Calculated properties

Compound	System	Method	Indium–hydrogen distance (centre to ligand) [Å]	R_In–As [Å]	Smallest angle between In–As and In–H bonds at the same In atom [deg]	Largest As–In–H bond angle [deg]	H-In-H bond angle [deg]
gaseous InH3(AsH3)⁻	doublet, anion of: (arsine)trihydridoindium	ωB97X-D3(BJ)	1.771	2.843	104	110	113